formula, symmetry, system, functional, remark, result
amorphous SiO2 with 4.1 OH per nm², -, "reaction O-H* + HfCpCl3 → O-HfCl3* + CpH (HfCpCl3 = trichloro(cyclopentadienyl)hafnium) at a full inhibitor layer of bis(dimethylamino)dimethylsilane (bound by SiMe2(NMe2)2 + H* → SiC4H12N* + C2H7N; 2.1 per nm²), 1.45 nm² cell", optB88-vdW//r2SCAN+rVV10, not checked against measurements; one patch of a glass that a learned potential made; the separated products may be too high; the slab has a lower form, ΔE_rxn (separated reactants → separated products) 0.37 eV
HfZrO4, Pc, "Si on Hf's site, polar orthorhombic phase, Hf and Zr in alternate (001) planes, charge -1, spin 1/2, about C1 symmetry, nucleus: Zr with 7 O at 2.09 to 2.29 Å, 3.34 Å from the atom with the most spin", PBEsol on HSE06 geometries, the isotropic part is numerically unsure by about 3 MHz; the isotropic part lacks core polarization, a_iso(⁹¹Zr) -8.22 MHz
"β-Si3N4(0001) (NH2: 6.0 nm⁻², NH: 6.0 nm⁻²)", -, "band of the Si-N stretch of NH2 bonded to Si (mixed with the motion of the slab's own bonds; one mode per cell) at the reacting site after the step N-H* + SiMe3(NMe2) → N-SiMe2(NMe2)* + CH4, A_cell = 1.5 nm²", rev-vdW-DF2, such values missed their lab check in r2SCAN+rVV10; the product may have lower forms, wave number (harmonic) 833 cm-1
gaseous AlPhCl2, -, name: dichloro(phenyl)aluminium, B2GP-PLYP-D3(BJ)//ωB97X-D3(BJ), not checked against measurements, IE_v 9.52 eV; adiabatic ionisation potential (AIP) 9.21 eV; adiabatic electron affinity Eea 0.92 eV; VDE of the anion 2.03 eV